First-principles data

V<sub>5</sub>KSe<sub>8</sub> [Cm, No. 8] by r²SCAN => mean phonon frequency 163 cm-1, Debye temperature of the mean phonon frequency 312 K, widest phonon gap 0 cm-1, zero point energy 30.3 meV/atom, isochoric specific heat at 298 K 0.356 J/(g K)
CdSb<sub>2</sub> [I4<sub>1</sub>22, No. 98] by r2SCAN+rVV10 => mean phonon frequency 103 cm-1, Debye temperature of the mean phonon frequency 198 K, widest phonon gap 0 cm-1, zero point energy 19.2 meV/atom, isochoric specific heat at 298 K 0.205 J/(g K)
tetragonal SmRh4B4 [P42/nmc, no. 137] by r²SCAN => mean phonon frequency (Sm) 115 cm-1, mean phonon frequency (Rh) 166 cm-1, mean phonon frequency (B) 449 cm-1
CH<sub>6</sub>N<sub>2</sub> [P2<sub>1</sub>/c, No. 14] by r2SCAN+rVV10 => mean phonon frequency (C) 720 cm-1, mean phonon frequency (H) 1714 cm-1, mean phonon frequency (N) 616 cm-1
VRh<sub>3</sub>S<sub>4</sub> [P-43m, No. 215] by r²SCAN => mean phonon frequency 238 cm-1, Debye temperature of the mean phonon frequency 457 K, widest phonon gap 55 cm-1, zero point energy 44.3 meV/atom, isochoric specific heat at 298 K 0.358 J/(g K)
bismuth scandate (BiScO<sub>3</sub>) [R3c, No. 161] by r²SCAN => mean phonon frequency (Bi) 97 cm-1, mean phonon frequency (Sc) 287 cm-1, mean phonon frequency (O) 375 cm-1
rock-salt sodium bromide [Fm-3m, No. 225] by r2SCAN+rVV10 => mean phonon frequency (Na) 149 cm-1, mean phonon frequency (Br) 88 cm-1
Nb<sub>3</sub>Ba<sub>4</sub>O<sub>10</sub> [I4/mmm, No. 139] by r²SCAN => mean phonon frequency 290 cm-1, Debye temperature of the mean phonon frequency 557 K, widest phonon gap 0 cm-1, zero point energy 54.0 meV/atom, isochoric specific heat at 298 K 0.356 J/(g K)
DyNiP [P63/mmc] by r²SCAN => mean phonon frequency (Dy) 104 cm-1, mean phonon frequency (Ni) 183 cm-1, mean phonon frequency (P) 293 cm-1
WHfMn<sub>2</sub>O<sub>8</sub> [Cmmm, No. 65] by r2SCAN+U => mean phonon frequency (Mn) 266 cm-1, mean phonon frequency (Hf) 148 cm-1, mean phonon frequency (W) 185 cm-1, mean phonon frequency (O) 454 cm-1
SrGeO3 [C2/c] by r²SCAN => mean phonon frequency (Sr) 135 cm-1, mean phonon frequency (Ge) 291 cm-1, mean phonon frequency (O) 434 cm-1
RbGaS2 [C2/c] by r2SCAN+rVV10 => mean phonon frequency (Rb) 75 cm-1, mean phonon frequency (Ga) 186 cm-1, mean phonon frequency (S) 239 cm-1
Cs2Pd3Te4 [Fmmm] by r2SCAN+rVV10 => mean phonon frequency (Cs) 53 cm-1, mean phonon frequency (Pd) 129 cm-1, mean phonon frequency (Te) 110 cm-1
ordered Mg<sub>0.8</sub>Cd<sub>0.2</sub>S [P3m1, No. 156] by r²SCAN => mean phonon frequency (Mg) 257 cm-1, mean phonon frequency (Cd) 101 cm-1, mean phonon frequency (S) 238 cm-1
CaCoP2O7 [P-1] by r2SCAN+U => mean phonon frequency (Ca) 198 cm-1, mean phonon frequency (Co) 186 cm-1, mean phonon frequency (P) 646 cm-1, mean phonon frequency (O) 521 cm-1
vanadium monosulfide (VS) [P6<sub>3</sub>/mmc, No. 194] by r²SCAN => mean phonon frequency (V) 202 cm-1, mean phonon frequency (S) 285 cm-1
VHfSi<sub>2</sub>O<sub>7</sub> [C2, No. 5] by r2SCAN+U => mean phonon frequency (Hf) 161 cm-1, mean phonon frequency (V) 229 cm-1, mean phonon frequency (Si) 595 cm-1, mean phonon frequency (O) 507 cm-1
Na<sub>3</sub>Y<sub>3</sub>B<sub>4</sub>O<sub>12</sub> [P6<sub>3</sub>mc, No. 186] by r²SCAN => mean phonon frequency (Na) 181 cm-1, mean phonon frequency (Y) 196 cm-1, mean phonon frequency (B) 902 cm-1, mean phonon frequency (O) 471 cm-1
Nd2HfS5 [Pnma] by r²SCAN => mean phonon frequency (Nd) 113 cm-1, mean phonon frequency (Hf) 116 cm-1, mean phonon frequency (S) 245 cm-1
titanium monosulfide (TiS) [P-6m2, No. 187] by r²SCAN => mean phonon frequency 288 cm-1, Debye temperature of the mean phonon frequency 553 K, widest phonon gap 0 cm-1, zero point energy 53.6 meV/atom, isochoric specific heat at 298 K 0.529 J/(g K)
Al<sub>2</sub>Au<sub>2</sub>Ce [P4/nmm, No. 129] by r²SCAN => mean phonon frequency (Ce) 95 cm-1, mean phonon frequency (Au) 82 cm-1, mean phonon frequency (Al) 258 cm-1
Ti2O(PO4)2 [P-1] by r²SCAN => mean phonon frequency (Ti) 348 cm-1, mean phonon frequency (P) 636 cm-1, mean phonon frequency (O) 500 cm-1
rubidium uranyl nitrate (RbUO<sub>2</sub>(NO<sub>3</sub>)<sub>3</sub>) [R-3c, No. 167] by r²SCAN => mean phonon frequency (Rb) 65 cm-1, mean phonon frequency (U) 136 cm-1, mean phonon frequency (N) 927 cm-1, mean phonon frequency (O) 463 cm-1
calcium cyanamide (CaCN<sub>2</sub>) [R-3m, No. 166] by r²SCAN => mean phonon frequency (Ca) 213 cm-1, mean phonon frequency (C) 857 cm-1, mean phonon frequency (N) 564 cm-1
GaAsSeS<sub>3</sub> [P1, No. 1] by r2SCAN+rVV10 => mean phonon frequency (Ga) 177 cm-1, mean phonon frequency (As) 220 cm-1, mean phonon frequency (Se) 141 cm-1, mean phonon frequency (S) 242 cm-1
TiScLa<sub>2</sub>O<sub>6</sub> [P2<sub>1</sub>/c, No. 14] by r2SCAN+U => mean phonon frequency (La) 125 cm-1, mean phonon frequency (Sc) 302 cm-1, mean phonon frequency (Ti) 300 cm-1, mean phonon frequency (O) 372 cm-1
zinc germanium arsenide (ZnGeAs<sub>2</sub>) [P-4m2, No. 115] by r²SCAN => mean phonon frequency (Zn) 159 cm-1, mean phonon frequency (Ge) 184 cm-1, mean phonon frequency (As) 180 cm-1
MgSnN2 [I-42d] by r²SCAN => mean phonon frequency (Mg) 328 cm-1, mean phonon frequency (Sn) 187 cm-1, mean phonon frequency (N) 527 cm-1
BiSrO<sub>2</sub>Cl [Cmcm, No. 63] by r²SCAN => mean phonon frequency (Sr) 131 cm-1, mean phonon frequency (Bi) 119 cm-1, mean phonon frequency (O) 400 cm-1, mean phonon frequency (Cl) 109 cm-1
cubic BiAuCa by r2SCAN+rVV10 => mean phonon frequency 110 cm-1, Debye temperature of the mean phonon frequency 211 K, widest phonon gap 74 cm-1, zero point energy 20.4 meV/atom, isochoric specific heat at 298 K 0.163 J/(g K)
VYSe<sub>4</sub> [P-1, No. 2] by r2SCAN+rVV10 => mean phonon frequency (Y) 135 cm-1, mean phonon frequency (V) 309 cm-1, mean phonon frequency (Se) 135 cm-1
Ni<sub>2</sub>Zr<sub>9</sub>P<sub>4</sub> [P4/mbm, No. 127] by r²SCAN => mean phonon frequency (Zr) 160 cm-1, mean phonon frequency (Ni) 174 cm-1, mean phonon frequency (P) 291 cm-1